{"formula": "gaseous GeF3(OH)⁺", "case": "doublet, cation of: trifluoro(hydroxy)germane", "xc": "ωB97X-D3(BJ)", "distance between the central Ge atom and a coordinating F atom [Å]": 1.664, "Ge–O distance [Å]": 1.988, "min ∠F-Ge-F [deg]": 117, "maximum F-Ge-F angle [deg]": 119, "θ_min(F–Ge–O) [deg]": 97, "maximum F–Ge–O valence angle [deg]": 101}
{"formula": "gaseous GeFCl3", "case": "name: trichlorofluorogermane", "xc": "ωB97X-D3(BJ)", "Ge–F distance [Å]": 1.713, "distance between the central Ge atom and a coordinating Cl atom [Å]": 2.100, "angle Cl-Ge-Cl [deg]": 111, "θ(Cl–Ge–F) [deg]": 108}